Calculated properties

CoNb3 (space group P4/mmm), using the Nb3Ru cell parameters | DFT (r2SCAN) | mean nearest-neighbour distance 2.788 Å | average Co-site bond length (8 nearest neighbors) 2.788 Å